First-principles data

We ran r2SCAN meta-GGA on a F–Mn defect pair (F_N–Mn_Ga) in wurtzite gallium nitride (spin state with total moment 4 μB for defect charge +2 and 5 μB for defect charge +1) (remark: such values missed their lab check) and found that its emission FWHM at 0 K for electron capture in charge state +2 is 0.45 eV.
We ran DD-r2SCAN on N on O's site next to N on O's site in monoclinic HfO2 in P21/c (on the O site with 3 Hf neighbours at a mean 2.08 Å and the O site with 3 Hf neighbours at a mean 2.08 Å, net spin 1 μB at charge +1 and 0 μB at charge 0) (remark: it has rearranged away from the named sites; one charge is never the lowest (negative U); such values missed their lab check) and found that its emission FWHM at 0 K for electron capture in charge state +1 is 0.43 eV.
When a Si–H defect pair (Si_N–H_i) in beta-silicon nitride in #176 (N site with 3 Si ligands, mean bond length 1.74 Å, net spin moment 1 μB when the charge is +1 and 0 μB when it is 0) is calculated with r2SCAN meta-GGA (remark: one charge is never the lowest (negative U); such values missed their lab check), the emission FWHM at 0 K for electron capture in charge state +1 is 0.59 eV.
We ran HISS on Sn at the Zr position in monoclinic zirconia in #14 (spin state with total moment 0 μB for defect charge 0 and 1 μB for defect charge -1) (remark: one charge is never the lowest (negative U); the host also self-traps holes; such values missed their lab check) and found that its emission FWHM at 0 K for hole capture in charge state -1 is 0.66 eV.
When Ag at the Al position in wurtzite aluminum nitride in #186 (spin state with total moment 2 μB for defect charge 0 and 1 μB for defect charge -1) is calculated with DD-r2SCAN (remark: such values missed their lab check), the emission FWHM at 0 K for electron capture in charge state 0 is 0.48 eV and the emission FWHM at 0 K for hole capture in charge state -1 is 0.46 eV.
We ran r2SCAN meta-GGA on Os on Cd's site in zinc-blende CdTe in F-43m (net spin 1 μB at charge +1 and 2 μB at charge 0) (remark: the spin is unsure; such values missed their lab check) and found that its emission FWHM at 0 K for electron capture in charge state +1 is 0.09 eV and its emission FWHM at 0 K for hole capture in charge state 0 is 0.10 eV.
When Fe at the Si position in Si2N2O (disilicon dinitride oxide) in #36 (spin state with total moment 5 μB for defect charge -1 and 4 μB for defect charge -2) is calculated with DD-r2SCAN (remark: such values missed their lab check), the emission FWHM at 0 K for electron capture in charge state -1 is 0.56 eV and the emission FWHM at 0 K for hole capture in charge state -2 is 0.58 eV.
When Ru at the Ga position in CuAu-I ordered In0.5Ga0.5As (spin state with total moment 0 μB for defect charge +1 and 1 μB for defect charge 0) is calculated with r2SCAN meta-GGA (remark: one charge would lose its carrier to a band; such values missed their lab check), the emission FWHM at 0 K for hole capture in charge state 0 is 0.11 eV.
We ran DD-r2SCAN on Si on C's site next to interstitial O in 4H-SiC in P63mc (on the quasi-cubic site of C, net spin 0 μB at charge +2 and 1 μB at charge +1, in a metastable form at charge +2) (remark: one charge is never the lowest (negative U); such values missed their lab check) and found that its emission FWHM at 0 K for electron capture in charge state +2 is 0.27 eV.
We ran r2SCAN meta-GGA on Rh at the Hf position in ordered Hf0.5Zr0.5O2 in #7 (total magnetization (μB): 1 for q = -4, 0 for q = -5, metastable minimum for q = -4) (remark: it has rearranged away from the named sites; one charge is never the lowest (negative U); the host also self-traps holes; such values missed their lab check) and found that its emission FWHM at 0 K for hole capture in charge state -5 is 0.47 eV.
We ran r2SCAN meta-GGA on Zr on Ga's site in zinc-blende GaAs in F-43m (net spin 0 μB at charge +1 and 1 μB at charge 0) (remark: such values missed their lab check) and found that its emission FWHM at 0 K for hole capture in charge state 0 is 0.10 eV.
When C on O's site next to interstitial H in beta-Ga2O3 in C2/m (on the O site with 3 Ga neighbours at a mean 1.91 Å, net spin 1 μB at charge 0 and 0 μB at charge -1) is calculated with HISS (remark: one charge is never the lowest (negative U); such values missed their lab check), the emission FWHM at 0 K for electron capture in charge state 0 is 0.58 eV.
We ran HSE06 hybrid DFT on F at the O position in cubic yttrium oxide (total magnetization (μB): 1 for q = 0, 0 for q = -1, metastable minimum for q = -1) (remark: a lower electronic state was found; the host also self-traps holes; such values missed their lab check) and found that its emission FWHM at 0 K for hole capture in charge state -1 is 0.49 eV.
We ran HSE06 hybrid DFT on Zn at the Ge position in rutile germanium dioxide (spin state with total moment 1 μB for defect charge -1 and 0 μB for defect charge -2) (remark: such values missed their lab check) and found that its emission FWHM at 0 K for electron capture in charge state -1 is 0.56 eV.
When Ta at the Ga position in 3C-gallium phosphide (spin state with total moment 1 μB for defect charge +1 and 2 μB for defect charge 0) is calculated with HSE06 hybrid DFT (remark: such values missed their lab check), the emission FWHM at 0 K for electron capture in charge state +1 is 0.13 eV and the emission FWHM at 0 K for hole capture in charge state 0 is 0.13 eV.
We ran r2SCAN meta-GGA on a vacancy of C next to interstitial H in C in Fd-3m (net spin 0 μB at charge +1 and 1 μB at charge 0) (remark: may be a broken-symmetry spin state; such values missed their lab check) and found that its emission FWHM at 0 K for electron capture in charge state +1 is 0.25 eV.
We ran HISS on vanadium at the La position in hexagonal lanthanum oxide in #164 (spin state with total moment 1 μB for defect charge +3 and 0 μB for defect charge +2) (remark: such values missed their lab check) and found that its emission FWHM at 0 K for electron capture in charge state +3 is 0.48 eV.
When a Ge–vacancy defect pair (Ge_Al–V_O) in alpha-alumina in #167 (spin state with total moment 1 μB for defect charge 0 and 0 μB for defect charge -1) is calculated with HISS (remark: such values missed their lab check), the emission FWHM at 0 K for electron capture in charge state 0 is 0.70 eV and the emission FWHM at 0 K for hole capture in charge state -1 is 0.70 eV.
We ran HSE06 hybrid DFT on Co at the Ti position in anatase (titanium dioxide) (spin state with total moment 4 μB for defect charge -1 and 3 μB for defect charge -2) (remark: the host also self-traps holes; such values missed their lab check) and found that its emission FWHM at 0 K for hole capture in charge state -2 is 0.56 eV.
We ran HISS on Tc on Si's site in α-quartz SiO2 in P3221 (net spin 4 μB at charge -1 and 3 μB at charge -2) (remark: such values missed their lab check) and found that its emission FWHM at 0 K for hole capture in charge state -2 is 0.57 eV.